At the r²SCAN level, neutral tantalum on the germanium site (Ta_Ge) (site 1 of 4) in Ta9VGe6 (Amm2, no. 38) (32-atom supercell, referenced to the pure elements) shows a ΔEf of 2.27 eV.
According to HSE06, a neutral oxygen vacancy (VO) in CdGa2O4 (P-42m, no. 111) (28-atom supercell, referenced to the pure elements) (remark: doubtful: it includes the strain energy of another functional's geometry) has a ΔEf of 4.02 eV.
According to HSE06, a neutral lanthanum vacancy (VLa) (site 1 of 2) in La2Y3LuO9 (P3m1, no. 156) (45-atom supercell, referenced to the pure elements) (remark: doubtful: it includes the strain energy of another functional's geometry) has a ΔEf of 14.67 eV.
According to LDA, a neutral gallium vacancy (VGa) (next to 4 P) in In4Ga2P5As (Pm, no. 6) (24-atom supercell, referenced to the pure elements) (remark: doubtful: it includes the strain energy of another functional's geometry) has a ΔEf of 4.39 eV.
According to r²SCAN, a neutral nitrogen vacancy (VN) in ScZr4N (P-1, no. 2) (36-atom supercell, referenced to the pure elements) has a ΔEf of 4.02 eV.
At the PBEsol level, neutral tellurium on the iodine site (TeI) in Cs4TeHI (I4mm, no. 107) (35-atom supercell, referenced to the pure elements) shows a ΔEf of 2.14 eV.
At the r2SCAN+rVV10+SOC level, neutral carbon on the silicon site (CSi) (site 3 of 3) in ZrSi2C3 (Pmm2, no. 25) (24-atom supercell, referenced to the pure elements) shows a ΔEf of 5.26 eV.
According to PBEsol, neutral carbon on the nitrogen site (CN) in Nb3CN2 (Immm, no. 71) (30-atom supercell, referenced to the pure elements) has a ΔEf of 1.08 eV.